{"formula": "Rb2NaHgF6", "sg": "I4/m", "case": "(100) surface, 6.1 Å film", "xc": "PBEsol", "surface energy [J/m²]": 0.29}
{"formula": "Y3Cu2", "sg": "Cmmm, No. 65", "case": "(100) surface plane, thickness t = 8.9 Å", "xc": "optB88-vdW", "remark": "doubtful: it includes the strain energy of another functional's geometry", "surface energy [J/m²]": 1.38}
{"formula": "CuIn2Sb2", "sg": "P21/c", "case": "(001) surface, 11.2 Å film", "xc": "HSE06", "remark": "doubtful: it includes the strain energy of another functional's geometry", "surface energy [J/m²]": 0.36}
{"formula": "CuAlGe", "sg": "F-43m, No. 216", "case": "(110) surface plane, thickness t = 10.1 Å", "xc": "HSE06", "remark": "doubtful: it includes the strain energy of another functional's geometry", "surface energy [J/m²]": 1.01}
{"formula": "CdSbO2Cl", "sg": "P21/m, No. 11", "case": "(110) surface plane, thickness t = 13.2 Å", "xc": "CHGNet 0.3.0 (machine-learned potential)", "surface energy [J/m²]": 0.20}
{"formula": "uranium dodecaboride", "sg": "Fm-3m, No. 225", "case": "(001) surface plane, thickness t = 3.7 Å", "xc": "HSE06", "remark": "doubtful: it includes the strain energy of another functional's geometry", "surface energy [J/m²]": 4.08}
{"formula": "MgZrPdAg", "sg": "F-43m", "case": "(110) surface, 9.3 Å film", "xc": "EAM (force field)", "surface energy [J/m²]": 1.25}
{"formula": "Rb2CaZn2Se4", "sg": "C2/m, No. 12", "case": "(010) surface plane, thickness t = 4.1 Å", "xc": "r²SCAN", "surface energy [J/m²]": 0.34}